First-principles data

DD-RSH-CAM, as a correction to r²SCAN+rVV10 gives the (0001) surface of Li2CaS2 (space group P-3m1) an E_vac − E_VBM (DD-RSH-CAM) of 5.47 eV and an EA (DD-RSH-CAM) of 0.10 eV.